Calculated properties

Within HSE06 on r2SCAN geometries, an O atom (bonded to 2 Ga; 2.30 Å from the defect) at an O vacancy holding two H (charge +2; as one H on metal and a hydroxyl; the missing O was bonded to 2 In and 2 Zn; nearest metals In at 1.9 Å, In at 2.1 Å, Zn at 2.4 Å, Zn at 3.1 Å and Ga at 3.6 Å) in low-density a-InGaZnO4 (ρ = 5.53 g/cm³) (remark: such values missed their lab check; a learned potential made the glass) is found to have a C_Q(¹⁷O) of -6.22 MHz.
the Si-terminated fluorite CoSi2(111) / 4 atomic planes of bcc Ta(110) / Si-terminated fluorite CoSi2(111) junction (stack listed bottom to top, 5:8:5 surface unit cells, maximum strain 1%, twist between close-packed rows of successive crystals 25° then 25°, leads aligned) was studied in r²SCAN (remark: an idealized interface), where its areal net Bader charge density of the lower CoSi2 slab equals -4.4 e/nm², its σ_Bader(Ta) equals 8.7 e/nm² and its net areal Bader charge of the upper CoSi2 layer equals -4.4 e/nm².
the gas-phase reaction Mo(iPr)F5 → MoF5 + iPr was studied in CCSD(T)//PBE0-D3(BJ), where its bond strength as the dissociation enthalpy at T = 298 K equals 122.1 kJ mol⁻¹.
Interstitial Si in zinc-blende AlAs (space group F-43m) (charge +2) was studied in r2SCAN + T-matrix (remark: not checked against measurements; the defect's scattering is probably a little low; a weak resonance can come from the cell's size), where its resonant frequency of phonon–defect scattering equals 1.6 THz.